Formula	Case	Theory	Magnetic moment within the departing fragment's atomic spheres (at 8.8 fs) [μB]	Magnetic moment within the departing fragment's atomic spheres (at 17.8 fs) [μB]	Magnetic moment within the departing fragment's atomic spheres (at 28.23 fs) [μB]	Magnetic moment within the departing fragment's atomic spheres (at 41.73 fs) [μB]	Magnetic moment within the departing fragment's atomic spheres (at 56.73 fs) [μB]	Magnetic moment within the departing fragment's atomic spheres (at 73.23 fs) [μB]
hydroxylated wurtzite ZnO(0001), with 5.6 bridging OH per nm²	recoil ejection of Zn from the surface, kick along the outward normal to the Zn atom, which has 4 Zn-O bonds to the surface and lies 2.37 Å below the highest atom, 1.08 nm² cell at 0 K, one trajectory after a recoil of 12.24 eV, the departing fragment being the kicked atoms with any ligands that hung on them, less any that have broken away	r2SCAN molecular dynamics	0.00	0.00	0.00	0.14	0.24	0.28